Relaxed structures from a DFT study of interstitial O near the interface of amorphous ZrO2 on amorphous Al2O3

They can include metastable forms and reference structures, such as a clean host or a free molecule. Learned potentials proposed many of the starting structures, and made any amorphous part.

A periodic cell (Al52O159Zr40), relaxed in r2SCAN:
251
Lattice="11 0 0 0 11 0 0 0 23.5601" pbc="T T T"
O 0.702 4.504 0.136
Al 3.285 7.128 0.071
Zr 0.023 6.554 0.161
Zr 4.618 2.248 0.42
Zr 1.109 9.459 0.378
O 9.602 3.092 0.512
O 3.726 5.399 0.541
O 7.086 7.235 0.532
O 2.305 0.145 0.571
Zr 8.12 1.788 0.822
O 10.096 8.285 1.05
Zr 4.481 9.975 1.037
Zr 8.036 8.906 1.057
O 1.669 7.543 1.261
O 4.378 7.762 1.407
O 8.597 10.932 1.418
O 7.437 4.963 1.599
O 0.845 1.935 1.663
O 6.312 9.809 1.756
Zr 5.346 5.781 1.876
O 4.336 1.066 1.991
O 4.997 3.661 2.001
O 10.216 5.859 2.114
Zr 0.001 3.799 2.159
O 0.77 9.792 2.396
O 6.956 1.606 2.591
O 3.337 9.863 2.706
Zr 2.087 0.59 2.761
O 1.612 4.309 3.081
Zr 10.639 8.039 3.061
O 8.496 8.927 3.114
Zr 2.964 7.919 3.236
Zr 8.285 5.329 3.402
O 3.93 6.132 3.364
O 6.641 6.686 3.382
Zr 7.426 10.772 3.449
Zr 5.181 2.38 3.589
O 9.492 3.589 3.573
O 1.25 7.043 3.901
O 3.294 1.598 4.113
O 9.075 0.727 4.206
O 6.945 3.916 4.223
O 9.384 6.946 4.401
O 0.983 0.745 4.467
O 6.054 9.561 4.451
Zr 2.655 5 4.616
O 4.405 3.912 4.691
Zr 7.45 7.938 4.876
Zr 8.358 2.498 5.034
O 10.904 8.953 4.968
O 3.427 8.384 5.144
O 6.49 1.433 5.152
Zr 10.418 10.827 5.521
O 8.473 9.659 5.647
O 1.818 3.405 5.665
O 7.51 5.979 5.724
Zr 2.345 1.413 5.977
Zr 5.817 4.757 5.985
Zr 10.873 7.143 6.082
Zr 4.767 9.453 6.133
O 1.573 5.923 6.168
O 4.159 0.422 6.271
O 10.038 1.974 6.289
O 10.163 5.162 6.3
O 4.139 5.909 6.437
O 7.684 3.453 6.721
O 6.495 8.315 6.662
O 1.312 10.859 6.773
O 4.842 3.255 7.183
Zr 0.712 4.127 7.221
Zr 5.776 1.435 7.418
O 1.089 8.095 7.45
Zr 8.473 5.242 7.567
Zr 7.816 9.703 7.576
O 9.938 10.462 7.576
O 7.804 0.817 7.656
Zr 2.863 6.91 7.675
O 9.37 7.317 7.668
O 1.519 2.317 7.923
O 5.827 10.377 7.906
O 6.408 5.294 7.991
O 3.754 8.754 7.954
Zr 9.577 1.619 8.271
O 9.977 3.745 8.451
Zr 0.749 9.873 8.451
O 1.5 5.474 8.55
O 3.976 1.031 8.855
Zr 5.064 4.208 9.024
O 6.184 2.437 9.223
O 4.074 6.062 9.393
O 0.012 0.732 9.546
O 8.411 9.31 9.49
Zr 4.321 10.076 9.511
O 8.596 5.6 9.607
Zr 2.242 1.777 9.777
O 3.167 3.654 9.754
O 2.204 10.444 9.811
Zr 9.472 7.466 9.933
O 5.794 8.509 10.13
O 0.07 8.729 10.05
O 8.963 2.166 10.161
O 2.313 7.434 10.28
Zr 2.11 5.348 10.49
O 5.851 10.984 10.631
O 0.785 3.744 10.664
Zr 9.565 4.059 10.665
Zr 4.462 7.298 11.036
Zr 5.637 1.905 11.126
O 5.487 4.035 11.084
O 10.659 6.131 11.139
Zr 7.279 9.642 11.168
O 3.715 1.592 11.445
O 3.707 9.164 11.435
Zr 10.203 0.865 11.496
O 8.397 7.872 11.588
Zr 1.604 9.006 11.552
O 1.298 1.458 11.766
O 8.232 0.33 11.955
O 8.094 4.283 12.108
O 3.29 5.901 12.177
O 6.113 6.543 12.196
O 10.186 2.749 12.343
Al 6.422 4.808 12.298
O 10.966 10.109 12.307
Al 0.893 3.203 12.383
Al 2.749 1.228 12.917
Al 10.94 6.393 12.886
O 6.473 2.065 12.961
O 1.316 7.513 12.99
Al 7.443 7.383 13.069
O 6.88 9.129 13.146
O 0.736 4.836 13.211
O 8.802 6.017 13.367
O 2.131 10.466 13.408
Al 8.107 1.274 13.546
O 2.236 2.913 13.551
O 4.258 0.634 13.818
Al 2.826 6.596 13.792
O 9.825 0.709 13.884
O 9.661 7.068 14.032
O 6.517 4.535 14.06
O 3.635 8.195 14.125
Al 0.337 10.644 14.078
Al 8.277 4.4 14.18
Al 5.624 1.51 14.429
Al 3.606 10.013 14.433
O 8.607 2.733 14.524
O 4.397 5.864 14.673
O 7.02 0.435 14.754
Al 1.538 4.105 14.843
Al 6.857 9.666 14.848
O 6.81 7.34 14.881
O 0.876 1.179 15.076
Al 10.243 2.098 15.094
O 1.977 5.851 15.242
Al 4.938 7.532 15.2
Al 5.336 4.57 15.348
O 10.845 9.602 15.421
O 10.832 3.823 15.459
O 5.201 9.488 15.49
O 5.191 2.763 15.618
O 8.241 9.188 15.839
O 8.443 5.203 15.907
O 3.097 10.807 15.958
Al 8.247 7.337 16.076
Al 2.202 1.336 16.226
O 2.393 3.198 16.169
O 9.68 1.216 16.527
Al 10.256 5.182 16.604
O 9.963 7.071 16.583
Al 9.332 10.421 16.562
Al 0.059 8.443 16.741
O 4.309 7.335 16.852
Al 2.293 6.248 16.992
O 5.848 4.883 17.062
Al 4.353 10.289 17.193
Al 5.514 2.373 17.382
O 1.636 7.901 17.364
O 7.255 2.852 17.527
Al 7.647 4.676 17.485
O 0.751 5.454 17.52
O 5.324 0.697 17.56
O 7.343 7.134 17.644
Al 8.528 1.666 17.751
O 10.354 9.707 17.837
O 8.025 10.989 17.807
O 2.485 1.546 17.935
Al 2.517 3.389 17.966
Al 5.607 7.602 18
O 9.566 4.371 18.086
O 3.204 5.16 18.081
O 5.524 9.316 18.214
O 2.965 10.068 18.391
O 4.409 3.148 18.611
Al 4.913 4.961 18.652
Al 2.135 8.652 18.891
Al 6.86 10.258 18.872
O 1.147 3.532 19.142
Al 0.145 5.043 19.21
O 7.598 5.115 19.235
O 9.122 2.064 19.331
Al 2.676 0.501 19.447
O 5.304 6.572 19.366
Al 8.005 6.96 19.437
Al 10.686 10.375 19.441
O 0.849 0.629 19.743
O 9.731 6.842 19.666
O 7.655 8.852 19.67
Al 8.793 3.843 19.772
O 0.68 8.981 19.854
O 1.127 6.236 20.151
O 3.054 7.912 20.167
O 6.686 0.422 20.278
Al 0.977 2.297 20.395
O 2.73 1.99 20.481
O 5.335 4.429 20.467
Al 3.961 3.203 20.582
Al 0.004 7.54 20.603
O 9.438 10.791 20.584
Al 8.245 1.279 20.719
O 10.236 4.247 20.732
O 3.738 10.627 20.756
Al 2.691 6.302 20.999
O 7.818 3.046 21.059
Al 5.711 6.083 21.183
O 7.258 6.961 21.163
O 2.965 4.518 21.339
Al 5.261 0.283 21.446
Al 7.24 8.701 21.38
Al 3.957 8.875 21.385
O 5.049 2.219 21.601
O 5.654 9.361 21.703
Al 6.359 3.464 21.852
O 4.314 6.948 21.943
O 0.413 2.404 22.095
O 0.05 8.06 22.305
Al 9.498 10.628 22.334
O 8.428 1.008 22.495
Al 10.315 3.851 22.544
O 6.365 5.075 22.605
O 1.936 6.345 22.648
O 8.383 9.283 22.592
O 9.392 5.499 22.944
O 3.097 8.922 23.038
Al 2.466 4.541 23.108
O 0.037 10.954 23.081
O 5.089 0.35 23.226
O 2.734 2.769 23.432
Al 1.243 1.526 23.488
O 6.564 2.706 23.511
Al 7.731 5.696 23.533

A periodic cell (Al52O159Zr40), relaxed in r2SCAN:
251
Lattice="11 0 0 0 11 0 0 0 23.5601" pbc="T T T"
O 0.689 4.503 0.136
Al 3.27 7.125 0.093
Zr 0.008 6.557 0.157
Zr 4.613 2.25 0.43
Zr 1.103 9.462 0.386
O 9.592 3.091 0.513
O 7.071 7.238 0.523
O 2.299 0.148 0.576
O 3.712 5.398 0.556
Zr 8.122 1.772 0.814
O 10.089 8.287 1.043
Zr 8.028 8.908 1.06
Zr 4.476 9.975 1.053
O 1.652 7.544 1.276
O 4.369 7.763 1.421
O 8.596 10.923 1.418
O 7.429 4.97 1.6
O 0.833 1.934 1.661
O 6.307 9.81 1.764
Zr 5.346 5.783 1.879
O 4.333 1.063 1.997
O 4.998 3.659 2
O 10.21 5.862 2.11
Zr 10.994 3.801 2.156
O 0.755 9.804 2.393
O 6.957 1.601 2.582
O 3.324 9.862 2.717
Zr 2.081 0.595 2.764
O 1.614 4.316 3.058
Zr 10.638 8.041 3.052
O 8.495 8.925 3.112
Zr 2.965 7.919 3.255
Zr 8.282 5.332 3.406
O 3.933 6.134 3.373
O 6.637 6.694 3.376
Zr 7.427 10.774 3.459
Zr 5.187 2.375 3.59
O 9.491 3.596 3.575
O 1.245 7.047 3.915
O 3.299 1.591 4.116
O 9.084 0.731 4.19
O 6.938 3.908 4.216
O 9.389 6.951 4.393
O 0.983 0.746 4.466
O 6.049 9.555 4.454
Zr 2.654 4.99 4.603
O 4.399 3.904 4.691
Zr 7.457 7.94 4.871
Zr 8.361 2.494 5.024
O 10.905 8.96 4.956
O 6.497 1.42 5.135
O 3.428 8.382 5.161
Zr 10.416 10.83 5.519
O 1.803 3.398 5.636
O 8.466 9.675 5.633
O 7.524 5.967 5.689
Zr 2.347 1.412 5.975
Zr 5.815 4.759 5.975
Zr 10.902 7.151 6.062
Zr 4.777 9.449 6.144
O 1.598 5.921 6.162
O 4.165 0.418 6.283
O 10.048 1.966 6.275
O 10.19 5.174 6.285
O 4.155 5.913 6.44
O 7.719 3.453 6.714
O 6.508 8.306 6.66
O 1.315 10.86 6.771
O 4.874 3.257 7.18
Zr 0.737 4.133 7.21
Zr 5.772 1.421 7.425
O 1.104 8.099 7.442
Zr 8.49 5.251 7.53
O 7.8 0.807 7.63
O 9.371 7.338 7.635
Zr 7.827 9.692 7.575
O 9.938 10.456 7.574
Zr 2.878 6.916 7.675
O 1.582 2.331 7.905
O 5.839 10.362 7.924
O 6.425 5.311 7.957
O 3.768 8.754 7.963
Zr 9.565 1.621 8.251
O 10.011 3.749 8.43
O 1.531 5.473 8.538
Zr 0.762 9.882 8.454
O 4.007 1.017 8.878
Zr 5.111 4.227 9.022
O 6.201 2.429 9.214
O 4.112 6.072 9.417
O 0.024 0.754 9.511
O 8.411 9.302 9.498
Zr 4.33 10.06 9.534
O 8.587 5.607 9.559
O 3.227 3.665 9.738
Zr 2.265 1.796 9.772
O 2.213 10.441 9.823
Zr 9.478 7.459 9.906
O 0.078 8.714 10.039
O 8.937 2.177 10.119
O 5.812 8.509 10.155
O 2.317 7.431 10.266
Zr 2.149 5.352 10.475
O 0.852 3.738 10.632
Zr 9.609 4.079 10.61
O 5.843 10.963 10.693
Zr 5.662 1.906 11.108
O 5.601 4.065 11.066
O 10.647 6.068 11.089
Zr 4.503 7.286 11.076
Zr 7.305 9.626 11.196
O 3.733 1.66 11.441
Zr 10.198 0.886 11.46
O 3.704 9.134 11.456
O 8.472 7.856 11.601
Zr 1.585 8.965 11.561
O 1.308 1.468 11.739
O 8.226 0.353 11.935
O 8.242 4.483 12.141
O 10.186 2.793 12.229
O 3.269 5.921 12.192
O 6.186 6.58 12.215
Al 6.521 4.845 12.288
O 10.975 10.122 12.276
Al 0.9 3.195 12.361
Al 2.776 1.238 12.889
O 6.499 2.133 12.942
Al 10.792 6.286 12.862
O 1.159 7.453 12.982
Al 7.577 7.352 13.126
O 0.718 4.799 13.22
O 7.003 9.107 13.185
O 2.152 10.526 13.36
Al 8.135 1.366 13.505
O 2.197 2.868 13.58
O 9.13 6.319 13.693
O 4.296 0.642 13.789
O 9.89 0.853 13.758
Al 2.745 6.592 13.795
Al 0.354 10.69 14.026
O 6.618 4.622 14.052
Al 8.408 4.566 14.136
O 3.559 8.19 14.128
Al 5.65 1.54 14.401
Al 3.592 10.028 14.412
O 8.646 2.84 14.463
O 7.06 0.468 14.717
O 4.383 5.851 14.656
Al 6.828 9.701 14.844
Al 1.527 4.085 14.854
O 6.777 7.297 14.901
Al 10.216 2.117 15.101
O 10.243 9.666 15.107
O 0.811 1.12 15.173
Al 4.907 7.521 15.175
Al 5.402 4.608 15.316
O 1.958 5.829 15.26
O 0.698 9.281 15.351
O 5.169 9.488 15.436
O 10.831 3.819 15.494
O 5.23 2.799 15.584
O 3.116 10.835 15.94
O 8.421 5.21 15.974
O 8.06 9.174 15.981
Al 8.167 7.302 16.113
Al 2.183 1.321 16.243
O 2.378 3.176 16.183
O 9.951 7.093 16.413
O 9.544 1.21 16.474
Al 10.227 5.174 16.612
Al 9.181 10.419 16.612
O 4.303 7.327 16.84
Al 0.112 8.367 16.772
Al 2.287 6.218 17.006
O 5.831 4.882 17.073
Al 4.347 10.301 17.176
Al 5.499 2.39 17.358
O 5.332 0.707 17.516
Al 7.621 4.68 17.521
O 0.708 5.475 17.53
O 1.654 7.838 17.452
O 7.231 2.862 17.571
O 7.323 7.101 17.691
O 10.393 9.729 17.723
Al 8.504 1.688 17.779
O 8.024 0.004 17.912
O 2.486 1.529 17.948
Al 2.519 3.365 17.977
Al 5.584 7.594 18.002
O 9.556 4.372 18.116
O 3.18 5.14 18.101
O 5.512 9.316 18.194
O 2.966 10.063 18.387
O 4.396 3.137 18.61
Al 4.891 4.954 18.658
Al 2.147 8.652 18.919
Al 6.825 10.243 18.911
O 1.134 3.52 19.139
Al 0.135 5.029 19.215
O 9.14 2.065 19.347
O 7.583 5.107 19.274
O 5.271 6.571 19.375
Al 10.671 10.373 19.384
Al 2.667 0.492 19.454
Al 7.975 6.947 19.469
O 9.708 6.869 19.648
O 0.834 0.619 19.728
O 7.612 8.835 19.693
Al 8.785 3.84 19.792
O 0.647 8.978 19.813
O 1.103 6.228 20.168
O 3.027 7.918 20.212
O 6.663 0.417 20.301
Al 0.957 2.286 20.393
O 2.711 1.982 20.489
O 5.312 4.421 20.471
Al 3.939 3.199 20.596
Al 10.986 7.544 20.594
O 9.429 10.763 20.551
Al 8.239 1.264 20.717
O 10.227 4.252 20.744
O 3.725 10.618 20.765
Al 2.667 6.299 21.018
O 7.8 3.027 21.057
Al 5.686 6.071 21.196
O 7.237 6.947 21.189
O 2.946 4.516 21.352
Al 7.218 8.687 21.408
Al 3.946 8.868 21.418
Al 5.242 0.282 21.464
O 5.027 2.215 21.612
O 5.639 9.358 21.728
Al 6.346 3.451 21.854
O 4.302 6.942 21.963
O 0.403 2.4 22.095
O 0.04 8.064 22.294
Al 9.51 10.603 22.304
O 8.45 0.991 22.484
Al 10.309 3.849 22.551
O 6.346 5.058 22.613
O 8.38 9.276 22.591
O 1.923 6.347 22.666
O 9.378 5.5 22.945
Al 2.455 4.539 23.124
O 3.087 8.921 23.06
O 0.041 10.947 23.062
O 5.077 0.348 23.238
O 2.726 2.767 23.441
Al 1.237 1.524 23.488
O 6.562 2.686 23.506
Al 7.716 5.696 23.53

A periodic cell (Al52O159Zr40, charge +1, net moment 1 μB), relaxed in r2SCAN:
251
Lattice="11 0 0 0 11 0 0 0 23.5601" pbc="T T T"
O 0.694 4.496 0.138
Al 3.271 7.123 0.086
Zr 0.009 6.547 0.159
Zr 4.614 2.232 0.416
Zr 1.106 9.451 0.37
O 9.596 3.084 0.52
O 7.049 7.23 0.518
O 2.308 0.135 0.571
O 3.715 5.399 0.556
Zr 8.119 1.772 0.823
O 10.078 8.278 1.04
Zr 8.015 8.894 1.062
Zr 4.47 9.968 1.051
O 1.643 7.54 1.289
O 4.36 7.764 1.423
O 8.58 10.915 1.427
O 0.84 1.928 1.65
O 7.433 4.971 1.585
O 6.299 9.801 1.768
Zr 5.352 5.781 1.863
O 4.332 1.054 1.991
O 4.996 3.656 1.994
Zr 10.998 3.786 2.148
O 10.208 5.852 2.11
O 0.754 9.807 2.384
O 6.954 1.6 2.597
Zr 2.082 0.59 2.747
O 3.329 9.855 2.74
Zr 10.642 8.055 3.038
O 1.623 4.307 3.052
O 8.496 8.921 3.111
Zr 2.971 7.917 3.269
Zr 8.302 5.343 3.374
O 3.941 6.136 3.374
O 6.649 6.698 3.37
Zr 7.431 10.764 3.45
Zr 5.184 2.376 3.575
O 9.495 3.602 3.569
O 1.241 7.059 3.933
O 3.293 1.603 4.102
O 9.081 0.757 4.154
O 6.947 3.927 4.201
O 0.973 0.776 4.439
O 9.399 6.957 4.39
O 6.029 9.557 4.441
Zr 2.663 4.975 4.581
O 4.409 3.9 4.696
Zr 7.458 7.939 4.861
O 10.891 8.98 4.947
Zr 8.353 2.509 5.006
O 6.486 1.454 5.166
O 3.427 8.342 5.216
Zr 10.403 10.86 5.473
O 8.434 9.722 5.603
O 1.793 3.418 5.656
O 7.538 5.985 5.697
Zr 2.346 1.44 5.948
Zr 5.852 4.741 5.962
Zr 10.924 7.16 6.032
Zr 4.786 9.482 6.122
O 1.626 5.923 6.154
O 4.154 0.449 6.293
O 10.021 1.958 6.259
O 10.221 5.19 6.305
O 4.197 5.908 6.438
O 7.708 3.482 6.705
O 6.51 8.324 6.652
O 1.307 10.895 6.734
O 4.868 3.302 7.198
Zr 0.772 4.177 7.247
Zr 5.785 1.471 7.419
O 1.128 8.119 7.408
Zr 8.505 5.286 7.523
O 9.931 10.461 7.539
Zr 2.932 6.941 7.578
O 9.387 7.365 7.63
Zr 7.831 9.701 7.558
O 7.799 0.82 7.661
O 1.582 2.352 7.924
O 5.842 10.384 7.89
O 6.442 5.356 7.968
O 3.774 8.773 7.977
Zr 9.57 1.624 8.234
O 10.024 3.746 8.423
Zr 0.741 9.894 8.373
O 1.552 5.573 8.571
O 4.045 1.072 8.897
Zr 5.115 4.305 9.026
O 6.214 2.512 9.194
O 0 0.74 9.512
O 4.04 6.182 9.472
O 8.415 9.29 9.495
Zr 4.391 10.102 9.493
O 8.636 5.626 9.555
Zr 2.297 1.849 9.775
O 3.23 3.708 9.755
O 2.225 10.471 9.761
Zr 9.506 7.487 9.915
O 0.109 8.76 10.002
O 8.921 2.173 10.114
O 5.805 8.502 10.183
Zr 2.131 5.372 10.516
O 5.938 0.009 10.604
O 0.852 3.733 10.636
Zr 9.587 4.043 10.579
O 2.261 7.468 10.656
Zr 5.669 1.934 11.073
O 5.601 4.087 11.057
O 10.662 6.076 11.119
Zr 4.458 7.368 11.167
Zr 7.311 9.619 11.194
Zr 10.191 0.87 11.447
Zr 1.663 9.263 11.432
O 3.773 9.301 11.43
O 3.753 1.645 11.459
O 8.478 7.842 11.626
O 1.331 1.447 11.739
O 8.256 0.326 11.951
O 8.246 4.453 12.103
O 10.189 2.738 12.249
O 6.151 6.582 12.246
Al 6.529 4.852 12.277
O 3.314 5.815 12.252
O 10.983 10.153 12.297
Al 0.894 3.182 12.359
Al 2.783 1.261 12.918
O 6.498 2.098 12.923
Al 10.488 6.062 12.873
Al 7.52 7.365 13.142
O 1.514 7.685 13.139
O 0.648 4.79 13.221
O 6.958 9.116 13.179
O 0.213 7.636 13.435
O 2.153 10.49 13.393
Al 8.131 1.331 13.519
O 2.226 2.925 13.543
O 8.935 6.23 13.729
O 4.27 0.661 13.839
O 9.833 0.754 13.874
Al 3.016 6.442 13.887
O 6.578 4.574 14.036
O 3.701 8.152 14.073
Al 0.334 10.693 14.07
Al 8.329 4.517 14.225
Al 5.652 1.546 14.406
Al 3.63 10.018 14.419
O 8.644 2.808 14.475
O 7.051 0.477 14.731
O 4.478 5.865 14.762
Al 1.521 4.06 14.861
O 6.796 7.332 14.936
Al 6.88 9.716 14.852
O 0.872 1.199 15.081
Al 10.227 2.112 15.112
O 2.01 5.794 15.239
Al 4.987 7.571 15.245
Al 5.444 4.576 15.371
O 10.842 9.648 15.413
O 10.825 3.824 15.499
O 5.212 9.507 15.459
O 5.242 2.797 15.599
O 8.243 9.183 15.841
O 3.065 10.753 15.949
O 8.399 5.166 16.006
Al 8.197 7.322 16.122
Al 2.2 1.301 16.236
O 2.393 3.164 16.176
O 9.969 7.059 16.373
O 9.649 1.219 16.529
Al 10.219 5.164 16.626
Al 9.329 10.421 16.566
Al 0.05 8.438 16.689
O 4.332 7.395 16.879
Al 2.244 6.22 17
O 5.858 4.875 17.107
Al 4.343 10.278 17.195
O 1.623 7.893 17.33
Al 5.499 2.381 17.373
O 5.28 0.714 17.47
O 0.701 5.48 17.533
O 7.24 2.827 17.578
Al 7.638 4.634 17.557
O 7.353 7.15 17.7
Al 8.518 1.649 17.782
O 10.34 9.666 17.826
O 8.028 10.969 17.83
O 2.47 1.514 17.943
Al 2.522 3.355 17.973
Al 5.613 7.622 18.047
O 9.563 4.35 18.125
O 3.183 5.158 18.072
O 5.545 9.344 18.23
O 2.966 10.048 18.395
O 4.382 3.142 18.606
Al 4.883 4.961 18.662
Al 2.132 8.629 18.874
Al 6.901 10.22 18.92
O 1.141 3.523 19.135
Al 0.134 5.032 19.227
O 7.605 5.102 19.289
O 9.132 2.045 19.356
O 5.296 6.566 19.387
Al 10.678 10.35 19.433
Al 2.662 0.479 19.457
Al 8.006 6.936 19.482
O 0.833 0.61 19.742
O 9.739 6.826 19.655
O 7.659 8.816 19.718
Al 8.8 3.822 19.807
O 0.68 8.963 19.839
O 1.125 6.222 20.159
O 3.046 7.898 20.163
O 6.684 0.409 20.288
Al 0.96 2.284 20.389
O 2.714 1.977 20.483
O 5.321 4.411 20.463
Al 3.943 3.19 20.594
Al 0.006 7.531 20.601
O 9.429 10.759 20.58
Al 8.246 1.26 20.736
O 10.244 4.236 20.749
O 3.725 10.614 20.764
Al 2.683 6.295 21.012
O 7.818 3.026 21.08
Al 5.692 6.062 21.196
O 7.254 6.928 21.205
O 2.958 4.511 21.35
Al 7.223 8.669 21.422
Al 3.942 8.861 21.389
Al 5.252 0.264 21.451
O 5.037 2.202 21.605
O 5.64 9.345 21.706
Al 6.349 3.443 21.854
O 4.301 6.938 21.953
O 0.406 2.391 22.095
O 0.043 8.057 22.3
Al 9.502 10.599 22.33
O 8.44 0.984 22.504
Al 10.314 3.838 22.554
O 6.333 5.048 22.616
O 8.376 9.268 22.607
O 1.925 6.342 22.663
O 9.381 5.492 22.943
O 3.083 8.91 23.045
Al 2.461 4.534 23.119
O 0.039 10.943 23.074
O 5.083 0.331 23.231
O 2.731 2.761 23.434
Al 1.243 1.514 23.478
O 6.561 2.68 23.512
Al 7.713 5.698 23.508
